Simulation summary

HfAu5Zn4 (P4/mmm), biaxially strained by +1% in the (001) plane / r²SCAN / electronic density of states near the Fermi level (within about 0.2 eV) 0.371 states/eV per atom / mean in-plane stress σ_∥ (positive = tensile) 0.792 GPa
PdCuPSeS (Cmc2_1), in the PdCuAsSeS lattice / BEEF-vdW / electronic density of states near the Fermi level (within about 0.2 eV) 0.401 states/eV per atom